hexagonal cadmium sulphide in P63mc, hexagonal (wurtzite phase, under pure shear stress on the (0001) plane in the [1-100] direction) was studied in r2SCAN, where its volume strain ε_V under 1.4% applied shear strain equals 0.0 %, its volume strain ε_V under 3.5% applied shear strain equals -0.1 %, its volume strain ε_V under 7% applied shear strain equals -0.2 %, its volume strain ε_V under 10.5% applied shear strain equals -0.5 %, its volume strain ε_V under 14% applied shear strain equals -0.9 % and its volume strain ε_V under 17.5% applied shear strain equals -1.5 %.
Within r2SCAN, cubic gallium antimonide in F-43m, cubic (uniaxial strain ε_zz, z ⊥ (100), ε_xx = ε_yy = ε_xy = 0) is found to have a volume change at 1.2% tensile strain of 1.2 %, a volume change at 3% tensile strain of 3.0 %, a volume change at 6% tensile strain of 6.0 %, a volume change at 9% tensile strain of 9.0 %, a volume change at 12% tensile strain of 12.0 % and a volume change at 15% tensile strain of 15.0 %.